Calculations on N on O's site in amorphous InGaZnO4 (at an O site originally bonded to Zn at 1.91 Å, In at 2.09 Å, In at 2.18 Å, In at 2.27 Å) with HISS (remark: a learned potential made the glass; not checked against measurements, and a related check on crystals missed; a single hole may be bound too weakly; one site in one model) yield an effective electron–electron correlation energy U of 0.80 eV.
Calculations on self-trapped holes (a peroxide at charge +2) in amorphous Ga2O3 (on atoms within a few Å of an O site at the top of the valence band, originally bonded to Ga at 1.78 Å, Ga at 1.92 Å, Ga at 1.94 Å) with DFT-HSE06 (remark: a learned potential made the glass; not checked against measurements, and a related check on crystals missed; a single hole may be bound too weakly; one site in one model; a lower form of another sort isn't counted) yield an effective electron–electron correlation energy U of -1.31 eV.
With DFT-HSE06, we obtain for interstitial H near the a-HfO2/a-In3GaZn2O8 interface (0.1 Å into the amorphous HfO2 from interface 2, bonded to 1 O at charge +1, bonded to 1 Hf + 1 In at charge -1) (remark: one site in one model; its depth differs with its charge; this method missed its lab check) an effective U for charge state 0 of -4.13 eV.
Calculations on an interstitial O2 molecule in amorphous In-Ga-Zn oxide (In:Ga:Zn = 4:1:1) (at a site beside a void where it rests at charge 0 as a triplet O2 molecule, with O bonded to no metal, and O bonded to no metal) with DD-PBE0 (remark: a learned potential made the glass; not checked against measurements, and a related check on crystals missed; one site in one model) yield an effective electron–electron correlation energy U of 0.74 eV.
With DFT-r2SCAN, we obtain for O2 as a molecular interstitial in an amorphous oxide with cation composition Ga:Zn = 1:5 (at a site beside a void where it rests at charge 0 as a triplet O2 molecule, with O bonded to no metal, and O bonded to Zn at 2.46 Å) (remark: a learned potential made the glass; not checked against measurements, and a related check on crystals missed; one site in one model; includes a lasting rearrangement of the glass) an effective electron–electron correlation energy U of 0.45 eV.
With DFT-HSE06, we obtain for a near-interface Si dangling bond (two Si neighbors and one O neighbor) in the HfO2/nitrided SiO2 gate stack on Si(001) (0.4 Å into the Si from interface 1, the upper (001) face of Si against SiO2) (remark: one site in one model; this method failed its lab check) an effective U for charge state 0 of 0.82 eV.
With HISS, we obtain for an interstitial O2 molecule in amorphous Ga-Zn oxide (Ga:Zn = 1:2) (at a site beside a void where it rests at charge 0 as a triplet O2 molecule, with O bonded to no metal, and O bonded to no metal) (remark: a learned potential made the glass; not checked against measurements, and a related check on crystals missed; one site in one model; includes a lasting rearrangement of the glass) an effective electron–electron correlation energy U of -0.29 eV.
Calculations on a C vacancy near the interface of SiO2 on 4H-SiC(11-20) (0.8 Å into the 4H-SiC from interface 2, at a site bonded to 1 O + 3 Si) with HISS (remark: one site in one model; the defect moves or rebonds away from this site; includes a wider rearrangement of the stack; the same calculation in HSE06 missed its lab check) yield an effective U for charge state +1 of -0.20 eV, an effective U for charge state 0 of 1.87 eV and an effective U for charge state -1 of -0.12 eV.
With TASK, we obtain for O-vacancy defect near the interface of an amorphous HfO2 film on amorphous InGa3Zn2O8 (5.0 Å into the amorphous InGa3Zn2O8 from interface 1, at a site bonded to 2 Ga + 1 Zn) (remark: one site in one model; includes a wider rearrangement of the stack; a lower structure may be missing; the same calculation in HSE06 missed its lab check) an effective U for charge state +1 of -2.27 eV.
Calculations on an O vacancy near the interface of monoclinic HfO2(001) on amorphous SiO2 (0.2 Å into the monoclinic HfO2 from interface 1, at a site bonded to 2 Hf + 1 Si) with DFT-HSE06 (remark: one site in one model; this method missed its lab check) yield an effective U for charge state 0 of 2.66 eV and an effective U for charge state -1 of 0.25 eV.
With DD-PBE0, we obtain for an interstitial O2 molecule in amorphous In-Ga-Zn oxide (In:Ga:Zn = 2:1:3) (at a site beside a void where it rests at charge 0 as a triplet O2 molecule, with O bonded to no metal, and O bonded to Zn at 2.19 Å) (remark: a learned potential made the glass; not checked against measurements, and a related check on crystals missed; one site in one model) an effective electron–electron correlation energy U of 0.45 eV.
With DD-PBE0, we obtain for a-InGaZnO (In:Ga:Zn = 2:1:1) with one O atom replaced by N (at an O site originally bonded to Ga at 1.84 Å, Zn at 1.86 Å, In at 2.14 Å) (remark: a learned potential made the glass; not checked against measurements, and a related check on crystals missed; a single hole may be bound too weakly; one site in one model; includes a lasting rearrangement of the glass) an effective electron–electron correlation energy U of -0.78 eV.
Calculations on an N dangling bond (backed by two Si) near the interface of SiO2 on Si3N4 (model 2) (5.1 Å into the amorphous Si3N4 from interface 1) with TASK (remark: one site in one model; the same calculation in HSE06 missed its lab check) yield an effective U for charge state 0 of 0.96 eV.
Calculations on a peroxo species hosting self-trapped holes (charge state +2) in amorphous In-Ga-Zn-O (cation composition 1:4:1) (on atoms within a few Å of an O site at the top of the valence band, originally bonded to Ga at 1.84 Å, Zn at 2.04 Å, Ga at 2.18 Å, In at 2.27 Å) with DD-PBE0 (remark: a learned potential made the glass; not checked against measurements, and a related check on crystals missed; a single hole may be bound too weakly; one site in one model; includes a lasting rearrangement of the glass) yield an effective electron–electron correlation energy U of -0.30 eV.
Calculations on trivalent Ge center back-bonded to two Ge atoms and one O atom near the Ge(001)/GeO2 interface (0.8 Å into the Ge from interface 1) with DFT-r2SCAN (remark: one site in one model; the same calculation in HSE06 failed its lab check on Si and SiC) yield an effective U for charge state 0 of 0.30 eV.
With DFT-r2SCAN, we obtain for P_In near the interface of HfO2 on InP(001) with In termination (3.6 Å into the InP from interface 1, the upper cation-terminated (001) face of InP against HfO2, at a site bonded to 4 P) (remark: one site in one model; includes a wider rearrangement of the stack; its depth differs with its charge; the same calculation in HSE06 missed its lab check) an effective U for charge state +1 of -0.63 eV and an effective U for charge state 0 of 0.78 eV.
With DFT-HSE06, we obtain for O vacancy close to the Si(001)/Si2N2O interface (2.3 Å into the amorphous Si2N2O from interface 2, at a site bonded to 2 Si) (remark: one site in one model; includes a wider rearrangement of the stack; this method missed its lab check) an effective U for charge state +1 of -0.98 eV.
Calculations on interstitial O in amorphous In-Ga oxide (In:Ga = 2:1) (at a site where it rests at charge 0 as a peroxide ion, with O bonded to In at 2.12 Å, In at 2.19 Å, and O bonded to In at 2.22 Å, In at 2.25 Å, In at 2.35 Å) with DFT-HSE06 (remark: a learned potential made the glass; not checked against measurements, and a related check on crystals missed; a single hole may be bound too weakly; one site in one model) yield an effective electron–electron correlation energy U of -1.40 eV.
With HISS, we obtain for V_O near the interfaces of SiO2 on polar-terminated GaN (0.7 Å into the amorphous SiO2 from interface 1, the Ga face, (0001), of GaN against SiO2, at a site bonded to 2 Ga + 1 Si) (remark: one site in one model; the same calculation in HSE06 missed its lab check) an effective U for charge state +1 of -0.55 eV and an effective U for charge state 0 of 1.91 eV.
Calculations on a near-interface Si dangling bond with three Si back-bonds at Al2O3/Si(001) (0.9 Å into the Si from interface 1, the upper (001) face of Si against Al2O3) with HISS (remark: one site in one model; the same calculation in HSE06 failed its lab check) yield an effective U for charge state 0 of 0.70 eV.
With HISS, we obtain for O-vacancy defect near the interface of an amorphous Al2O3 film on amorphous InGaZnO4 (2.0 Å into the amorphous Al2O3 from interface 1, at a site bonded to 2 Al + 1 In) (remark: one site in one model; a lower structure may be missing; the same calculation in HSE06 missed its lab check) an effective U for charge state +1 of -1.31 eV.
Calculations on O at an interstitial site in amorphous In-Ga-Zn oxide (In:Ga:Zn = 2:1:2 at. ratio) (at a site where it rests at charge 0 as a peroxide ion, with O bonded to Zn at 1.95 Å, In at 2.14 Å, and O bonded to In at 2.17 Å, In at 2.34 Å) with HISS (remark: a learned potential made the glass; not checked against measurements, and a related check on crystals missed; a single hole may be bound too weakly; one site in one model) yield an effective electron–electron correlation energy U of -1.06 eV.
With DFT-r2SCAN, we obtain for self-trapped holes (a peroxide at charge +2) in amorphous In-Ga-Zn oxide (In:Ga:Zn = 1:1:2) (on atoms within a few Å of an O site at the top of the valence band, originally bonded to Ga at 1.84 Å, Zn at 1.91 Å, Zn at 1.97 Å) (remark: a learned potential made the glass; not checked against measurements, and a related check on crystals missed; a single hole may be bound too weakly; one site in one model; the holes would rather be in the valence band) an effective electron–electron correlation energy U of 0.32 eV.
Calculations on one N atom replacing one O atom in amorphous In-Ga oxide (In:Ga atomic ratio 1:1) (at an O site originally bonded to Ga at 1.88 Å, Ga at 1.93 Å, In at 2.17 Å) with HSE06 (relaxed in HSE06) (remark: a learned potential made the glass; not checked against measurements, and a related check on crystals missed; one site in one model) yield an effective electron–electron correlation energy U of -0.47 eV.
With HISS, we obtain for a threefold-coordinated Ga atom with one dangling bond and three N neighbours, near the interface between HfO2 and GaN(0001) (0.7 Å into the GaN from interface 1, the Ga face, (0001), of GaN against HfO2) (remark: one site in one model; the same calculation in HSE06 failed its lab check on Si and SiC) an effective U for charge state 0 of 0.50 eV.
With DFT-r2SCAN, we obtain for a-In-Ga-O (In:Ga = 3:1) containing an O_i defect (at a site where it rests at charge 0 as a peroxide ion, with O bonded to In at 2.20 Å, In at 2.24 Å, and O bonded to Ga at 1.89 Å, In at 2.14 Å) (remark: a learned potential made the glass; not checked against measurements, and a related check on crystals missed; a single hole may be bound too weakly; one site in one model) an effective electron–electron correlation energy U of -0.11 eV.
With DFT-r2SCAN, we obtain for a-In-Ga-O (In:Ga = 1:2) containing an O_i defect (at a site where it rests at charge 0 as a peroxide ion, with O bonded to Ga at 2.01 Å, Ga at 2.10 Å, In at 2.45 Å, and O bonded to Ga at 1.94 Å, In at 2.33 Å) (remark: a learned potential made the glass; not checked against measurements, and a related check on crystals missed; a single hole may be bound too weakly; one site in one model) an effective electron–electron correlation energy U of -0.60 eV.
With DD-PBE0, we obtain for a-In-Zn-O (In:Zn = 2:1) containing an O_i defect (at a site where it rests at charge 0 as a peroxide ion, with O bonded to In at 2.07 Å, In at 2.37 Å, and O bonded to Zn at 2.02 Å, In at 2.26 Å, In at 2.28 Å) (remark: a learned potential made the glass; not checked against measurements, and a related check on crystals missed; a single hole may be bound too weakly; one site in one model; includes a lasting rearrangement of the glass) an effective electron–electron correlation energy U of -0.85 eV.
Calculations on an O vacancy near the interface of amorphous Al2O3 on β-Ga2O3(-201) (5.4 Å into the amorphous Al2O3 from interface 2, at a site bonded to 3 Al) with HISS (remark: one site in one model; not converged with the cell's size; a lower structure may be missing; the same calculation in HSE06 missed its lab check) yield an effective U for charge state +1 of -0.86 eV.
With HSE06 (relaxed in HSE06), we obtain for N on O's site in amorphous Ga-Zn oxide (Ga:Zn = 2:1) (at an O site originally bonded to Ga at 1.84 Å, Ga at 1.88 Å, Zn at 1.96 Å) (remark: a learned potential made the glass; not checked against measurements, and a related check on crystals missed; one site in one model) an effective electron–electron correlation energy U of -0.21 eV.
Calculations on O-vacancy defect near the interface of an amorphous Al2O3 film on amorphous InGaZn4O7 (3.7 Å into the amorphous InGaZn4O7 from interface 1, at a site bonded to 1 In + 3 Zn) with TASK (remark: one site in one model; not converged with the cell's size; a lower structure may be missing; the same calculation in HSE06 missed its lab check) yield an effective U for charge state +1 of -0.32 eV.
With DD-PBE0, we obtain for a peroxo species hosting self-trapped holes (charge state +2) in amorphous In-Ga-Zn-O (cation composition 1:3:6) (on atoms within a few Å of an O site at the top of the valence band, originally bonded to Ga at 1.86 Å, Zn at 1.92 Å, In at 2.11 Å) (remark: a learned potential made the glass; not checked against measurements, and a related check on crystals missed; a single hole may be bound too weakly; one site in one model; a lower form of another sort isn't counted) an effective electron–electron correlation energy U of -0.30 eV.